Calculated properties

the gas-phase ion-pair formation e⁻ + GaCl2(NMe3) → GaCl2⁻ + NMe3⁺ + e⁻; CCSD(T)//ωB97X-D3(BJ) (remark: not checked against measurements); thermochemical threshold energy at 0 K 6.04 eV
gas-phase dissociative ionization e⁻ + Te(NH2)(NEt2) → Te(NH2)⁺ + NEt2 + 2 e⁻; r2SCAN-D4//ωB97X-D3(BJ) (remark: not checked against measurements; a ground state's spin is unsure); thermochemical threshold energy at 0 K 9.65 eV
gas-phase dissociative electron attachment e⁻ + P(OH)(OiPr)2 → P(OH)(OiPr) + OiPr⁻; PBE0-D3(BJ)//ωB97X-D3(BJ) (remark: not checked against measurements); thermochemical threshold energy at 0 K 2.21 eV
gas-phase dissociative electron attachment e⁻ + Hf(NMe2)3(O2CH) → Hf(NMe2)3⁻ + O2CH; B2GP-PLYP-D3(BJ)//ωB97X-D3(BJ) (remark: not checked against measurements); thermochemical threshold energy at 0 K 5.95 eV
the gas-phase dissociative electron attachment e⁻ + Mg(NHMe)(NEtMe) → Mg(NHMe) + NEtMe⁻; ωB97M-V//ωB97X-D3(BJ) (remark: not checked against measurements); thermochemical threshold energy at 0 K 2.43 eV
gas-phase dissociative electron attachment e⁻ + Mo(C2Me2)(CO)5 → Mo(CO)5⁻ + MeC≡CMe, C2Me2: 2-butyne; PBE0-D3(BJ)//ωB97X-D3(BJ) (remark: not checked against measurements); thermochemical threshold energy at 0 K -0.90 eV
the gas-phase dissociative ionization e⁻ + LaH(NMe2)2 → La(NMe2)2 + H⁺ + 2 e⁻; r2SCAN-D4//ωB97X-D3(BJ) (remark: not checked against measurements); thermochemical threshold energy at 0 K 16.42 eV
gas-phase ion-pair formation e⁻ + ZrCl3(dmae) → ZrCl3⁻ + dmae⁺ (rearranged) + e⁻, dmae: 2-dimethylaminoethoxo; r2SCAN-D4//ωB97X-D3(BJ) (remark: not checked against measurements; a ground state's spin is unsure); thermochemical threshold energy at 0 K 8.99 eV
gas-phase dissociative electron attachment e⁻ + CrO2(NMe2)2 → CrO(NMe2)2⁻ + O; PBE0-D3(BJ)//ωB97X-D3(BJ) (remark: not checked against measurements; the double hybrid and the other functionals disagree); thermochemical threshold energy at 0 K 3.41 eV
gas-phase dissociative ionization e⁻ + S(NMe2)2 → S(NMe2)⁺ + NMe2 + 2 e⁻; r2SCAN-D4//ωB97X-D3(BJ) (remark: not checked against measurements); thermochemical threshold energy at 0 K 9.60 eV
gas-phase dissociative electron attachment e⁻ + Ti(GeH3)(NMe2)3 → Ti(NMe2)3 + GeH3⁻; B2GP-PLYP-D3(BJ)//ωB97X-D3(BJ) (remark: not checked against measurements); thermochemical threshold energy at 0 K 1.31 eV
gas-phase dissociative ionization e⁻ + AsMe2(NHtBu) → AsMe2 + NHtBu⁺ (rearranged) + 2 e⁻; B2GP-PLYP-D3(BJ)//ωB97X-D3(BJ) (remark: not checked against measurements); thermochemical threshold energy at 0 K 7.64 eV